Computed values

Compound & Space group & Case & Functional & Remark & Result \\
\hline
Au$_{3}$CuIn$_{2}$ & - & (110)-cut slab, slab thickness of about 8 Å & LDA & - & electronic DOS in a window of about ±0.2 eV centered on the Fermi energy 0.405 states/eV per atom \\
(11-20)-oriented ScInO$_{3}$ surface & R-3 & 10.7 Å thick film & HSE06 & - & calculated band gap 3.91 eV \\
Ti$_{3}$Sn & Pm-3m & neutral Ti antisite on the Sn site, 32-atom cell, Sn-rich growth conditions & r2SCAN & - & defect formation enthalpy ΔH$_{f}$ 1.64 eV \\
demicheleite-(Cl) (bismuth thiochloride) & - & neutral S monovacancy, 24-atom supercell, referenced to the pure elements & MACE-MPA-0+D3(BJ) (machine-learned potential) & doubtful: it relaxed to a cell whose proportions differ from the given one's by over 8% & defect formation enthalpy ΔH$_{f}$ 2.00 eV \\
LiMnAs & P4/nmm & substitutional Sn on the As site, 12.5% Sn-doped & PBEsol & not the ground state & lattice parameter a 3.900 angstrom; lattice constant c 6.182 angstrom; avg. dopant–NN distance (8 neighbors) 2.648 angstrom; ΔV$_{atom}$/V$_{atom}$ 4.766 % \\
CoPt$_{2}$Ni & Pmmm & - & MACE-MPA-0 (machine-learned potential) & - & mean atomic volume 13.5 Å³ per atom \\
C15 TaCo$_{2}$ & - & substitutional Pt on the Co site, 1 out of 16 & LDA & doubtful: it includes the strain energy of another functional's geometry & substitution energy E$_{sub}$ -0.08 eV \\
(001)-oriented NaCl-type lanthanum monoarsenide surface & - & 15.5 Å thick film & PBE & - & nearest-neighbor distance averaged over all atoms 3.053 angstrom; separation of the film's two opposite outermost atomic planes 12.35 angstrom; shortest interatomic distance 3.006 angstrom \\